Formula; System; Theory; Remark; Result
2H-MoS2 (space group P63/mmc) with Sb replacing 1% of the S atoms (3.7×10²⁰ cm⁻³); bulk layered crystal, periodic array of neutral dopants, at the undoped r2SCAN+rVV10 lattice, no spin-orbit coupling; TASK on r2SCAN+rVV10 geometries; the same calculation in HSE06 missed its lab check; "optical effective mass (undoped host with as many holes in rigid bands) 0.752 m_e; unscreened plasma energy (undoped host with as many holes in rigid bands) 0.823 eV"
α-Ga2O3 (R-3c) with Nb on 6.25% of the Ga sites (2.6×10²¹ cm⁻³); periodic array of neutral dopants, at the undoped r2SCAN lattice, no spin-orbit coupling; r2SCAN meta-GGA; "the same calculation in HSE06 missed its lab check; dopant states pin the Fermi level, so the carrier count is an estimate"; "optical effective mass (undoped host with as many electrons in rigid bands) 0.277 m_e; unscreened plasma energy (undoped host with as many electrons in rigid bands) 0.622 eV"
Si3Ge (P-4m2) with Te on 3.12% of the Ge sites (3.8×10²⁰ cm⁻³); ordered alloy, periodic array of neutral dopants, at the undoped r2SCAN lattice, no spin-orbit coupling; TASK on r2SCAN geometries; the same calculation in HSE06 missed its lab check; "optical effective mass (undoped host with as many electrons in rigid bands) 0.433 m_e; unscreened plasma energy (undoped host with as many electrons in rigid bands) 1.55 eV"
O_N-doped cubic BN (F-43m) at 1.56% N-site occupancy (1.3×10^21 cm^-3); periodic array of neutral dopants, at the undoped r2SCAN lattice, no spin-orbit coupling; TASK on r2SCAN geometries; the same calculation in HSE06 missed its lab check; "optical effective mass (undoped host with as many electrons in rigid bands) 0.397 m_e; unscreened plasma energy (undoped host with as many electrons in rigid bands) 2.15 eV"
2H-MoS2 (space group P63/mmc) with Ta replacing 3.12% of the Mo atoms (5.8×10²⁰ cm⁻³); bulk layered crystal, periodic array of neutral dopants, at the undoped r2SCAN+rVV10 lattice, no spin-orbit coupling; TASK on r2SCAN+rVV10 geometries; the same calculation in HSE06 missed its lab check; "optical effective mass (undoped host with as many holes in jellium) 0.813 m_e; unscreened plasma energy (undoped host with as many holes in jellium) 0.989 eV"
magnesium-doped AlP (F-43m) with a dopant concentration of 3.8×10²⁰ atoms/cm³ (1.56% of the aluminum replaced); periodic array of neutral dopants, at the undoped r2SCAN lattice, no spin-orbit coupling; TASK on r2SCAN geometries; the same calculation in HSE06 missed its lab check; "optical effective mass (undoped host with as many holes in rigid bands) 0.618 m_e; unscreened plasma energy (undoped host with as many holes in rigid bands) 0.921 eV"
InAlP2:S (space group P-4m2) with S substituting 1.56% of P, [S_P] = 3.4×10²⁰ cm⁻³; ordered alloy, periodic array of neutral dopants, at the undoped r2SCAN lattice, no spin-orbit coupling; LAK on r2SCAN geometries; "the same calculation in HSE06 missed its lab check; the sampled k-points may miss some valleys"; "optical effective mass (undoped host with as many electrons in jellium) 0.453 m_e; unscreened plasma energy (undoped host with as many electrons in jellium) 1.02 eV"
crystalline BP (F-43m) containing 6.25 Ge_P impurities per hundred P sites (2.7×10²¹ cm⁻³); periodic array of neutral dopants, at the undoped r2SCAN lattice, no spin-orbit coupling; LAK on r2SCAN geometries; the same calculation in HSE06 missed its lab check; "optical effective mass (undoped host with as many holes in rigid bands) 0.449 m_e; unscreened plasma energy (undoped host with as many holes in rigid bands) 2.87 eV"